Calculated properties

Hf1 N8 Si5 (#82), (001) in-plane biaxial strain of +1% by evGW0@r²SCAN → theoretical direct gap E<sub>g</sub>,dir 5.136 eV